Simulation summary

Crystal  System  Functional  Remark  Result
beta-SiC  Co at the Si position, neutral, 1 unpaired electron, 1e20 defects/cm³  PBEsol (partly with r2SCAN force constants) + T-matrix and Boltzmann transport  the same calculation in r2SCAN missed its lab check; leaves out scattering by the defect's spin or reorientation; rough, as its spin state depends on the k-points; rough, as an atom is too loosely held to be harmonic  average inverse phonon lifetime due to defects at 2 THz 120 ns⁻¹; average inverse phonon lifetime due to defects at 3 THz 120 ns⁻¹; average inverse phonon lifetime due to defects at 4 THz 120 ns⁻¹; average inverse phonon lifetime due to defects at 6 THz 260 ns⁻¹; average inverse phonon lifetime due to defects at 8 THz 150 ns⁻¹; average inverse phonon lifetime due to defects at 12 THz 98 ns⁻¹
single interstitial In atom in a-LaAlO3  mean over cells' lowest sites  r2SCAN+rVV10 on r2SCAN geometries  not checked against measurements; a learned potential made the glass  transition level ε(+1/+3) measured from the VBM 2.13 eV
single interstitial Y atom in a-TiO2  charge +3, mean over cells  r2SCAN  a learned potential made the glass  QTAIM charge of Y at the start of migration 2.32 e; total spin magnetic moment at the initial NEB endpoint 0.0 μB; distance from Y to its nearest atom at the start of migration 2.23 Å; strain energy of the glass in the initial state of migration 2.52 eV
CO/F-covered AlN(0001), 3 F per 4 top Al  coverage 1.00 per nm², intact  r2SCAN+rVV10  the slab has an unscreened polarization field; a bond of the surface opens  net Bader charge of the adsorbate -0.01 e; VL shift upon adsorption 0.29 eV
W(110) with an ordered (2×1) O adlayer in triply coordinated sites at θ = 1/2  reaction NH3 → NH2* + H* (dissociative adsorption), 1.13 nm² cell  rev-vdW-DF2//r2SCAN+rVV10  r2SCAN+rVV10 missed its lab check on barriers  activation energy from the adsorbed state 1.08 eV; ETS relative to separated reactants -0.01 eV; reverse barrier height Eb,rev 1.51 eV
AlP (F-43m) with Ge on 3.12% of the P sites (7.6×10²⁰ cm⁻³)  periodic array of neutral dopants, at the undoped r2SCAN lattice, site symmetry -43m, no spin-orbit coupling  r2SCAN  not checked against measurements; another form is close in energy, and other methods may prefer it; its carriers are neither clearly free nor bound; the valence band edge is ill-defined  mean energy of the majority-spin Ge p level in the valence band (above the valence band edge) -0.04 eV; bottom of the majority-spin Ge p level in the valence band (above the valence band edge) -0.23 eV; top of the majority-spin Ge p level in the valence band (above the valence band edge) 0.14 eV; filling of the majority-spin Ge p level in the valence band 100 %; share on Ge of the majority-spin Ge p level in the valence band 29 %
cubic CdTe  H interstitial complexed with Ag at the Cd position, charge 0, C3v symmetry, local vibrational mode: the highest of 2, mainly a stretch of Te-H  r2SCAN  -  ν_harm 1746 cm-1; harmonic frequency calculated in the 64-atom host supercell with one k-point 1754 cm-1; harmonic LVM frequency ω after D-for-H substitution at the defect 1240 cm-1
adsorbate-free Cu(111)  O atom (bonded to C; O-C 1.16 Å; one of 3 alike) of intact adsorbed Ni(CO)4, coverage 1.14 per nm²  r2SCAN ΔSCF on r2SCAN+rVV10 geometries  not checked against measurements  O 1s binding energy shift relative to O bonded to C in gas-phase Ni(CO)4 (work function of the adsorbate-free surface added) -3.58 eV; O 1s BE shift, initial-state part (adsorbate-free surface WF added, reference: O bonded to C in gas-phase Ni(CO)4) -0.17 eV; O 1s BE shift due to final-state effects, referenced to O bound to C in Ni(CO)4 vapor (WF of the adsorbate-free surface added to the BE) -3.41 eV
the gas-phase ligand exchange BBr3 + SiCl4 → BBr2Cl + SiBrCl3  -  PBE0-D3(BJ)//ωB97X-D3(BJ)  not checked against measurements  enthalpy change from reactants to products at 298 K -4.9 kJ mol⁻¹
an extra Na atom in amorphous Mo2C  relaxed from the largest voids, mean over sites  r2SCAN  this method missed its lab check; a learned potential made the glass; a lower path may be missing; other atoms move most in some hops; single hops understate the barrier to diffusion  migration barrier of the lowest-energy single hop, relative to its starting site 2.11 eV; transition-state solution energy for the easiest hop, relative to bulk sodium 4.88 eV
clean hexagonal La2O3(0001)  surface O atom (bonded to 4 La; 1.1 Å below the adsorbate-free surface's top heavy atom) beside reacted H2S (split into SH (on La) and H (on O)), coverage 0.83 per nm²  r2SCAN ΔSCF on r2SCAN+rVV10 geometries  its lab check passed, but had no case like this; the substrate's O line converged slowly; other products may be lower; a little less sure, as it converged slowly  binding energy offset of the oxygen 1s photoemission peak from the substrate's own peak -0.27 eV; screening component of the substrate-referenced oxygen 1s binding-energy shift 0.07 eV
(101) surface of α-cristobalite SiO2 with 4.9 Q³ silanols/nm²  band of the O-H stretch of hydrogen-bonded OH bonded to Hf and Si (one mode per cell) at the reacting site before the step O-HfCl3* + H2Se → O-HfCl2(SeH)* + HCl (earlier: HfCl4 binds at O-H and loses Cl as HCl), 1.6 nm² cell  r2SCAN+rVV10  such values missed their lab check in r2SCAN+rVV10  ν̃_harm 3537 cm-1; harmonic freq. (deuterated, H → D) 2576 cm-1
atomic H on Si-terminated PtSi(011) (b < a < c setting) with 5.7 F per nm² preadsorbed  1.58 nm² cell  RPBE//rev-vdW-DF2  the same calculation in rev-vdW-DF2 missed its lab check on clean surfaces; the surface itself rearranges; the layer rearranges into a lower form than its reference; an adsorbed state may be short-lived  formation energy w.r.t. H2 gas 0.20 eV; change in adsorption energy relative to the clean surface (positive = weaker binding) 0.80 eV
reaction Mo((CH3)3CN)2(N(CH3)2)* → Mo((CH3)3CN)(N(CH3)2)* + (CH3)3CN* on Si-terminated Mo5Si3(110)  -  harmonic transition-state theory on RPBE//rev-vdW-DF2  -  log₁₀ of the forward rate constant kf (s⁻¹) at 200 °C 9.4; log₁₀ of the forward rate constant kf (s⁻¹) at 300 °C 10.1; log₁₀ of the forward rate constant kf (s⁻¹) at 400 °C 10.5
H-terminated Ge(110) (one H per top Ge atom) with 8.8 H per nm² replaced by Br  removal of one surface atom as GeBr(g), 1.36 nm² cell  rev-vdW-DF2//r2SCAN+rVV10  not checked against measurements; a rebuilt layer, which a real surface needn't reach; an upper bound  energy cost of removal at the easiest site found, with any ligands abstracted from the surface 3.23 eV
Mg at the (11-23)[1-100] symmetric tilt grain boundary in hcp Ru  one solute atom per 0.83 nm²  r2SCAN  this method missed its lab check  segregation energy at the most stable site, relative to a substitutional site in bulk Ru (negative = favorable segregation) -1.29 eV